Simulation summary

Formula; Symmetry; Functional; Calculated minimum vertical gap between the valence and conduction bands [eV]; D_calc [g/cm^3]; E_compound − E_competing phases [meV atom⁻¹]
delta-LiV2O5; Cmcm; HSE06+D3; 2.28; 3.24; 58